## a regular C-C bond with added S near the interface of SiO2 on the polar faces of 4H-SiC (model 4), 1.1 Å into the 4H-SiC from interface 1, the Si face, (0001), of 4H-SiC against SiO2
HSE06 results
remark: one site in one model; the defect moves or rebonds away from this site; not checked against measurements
S binding energy at fixed charge state q = +2 (free-atom reference, positive = bound): 1.59 eV
S binding energy at fixed charge state q = +1 (free-atom reference, positive = bound): 2.43 eV
S binding energy at fixed charge state q = 0 (free-atom reference, positive = bound): 1.42 eV
S binding energy EB w.r.t. the free atom in the p-type limit (EF at the VBM of 4H-SiC, positive means bound): 1.59 eV
S binding energy Eb (free-atom reference, positive if bound, EF at 4H-SiC midgap): 1.42 eV
Eb vs. free S atom (EF = Ec of 4H-SiC, > 0 if bound): 1.42 eV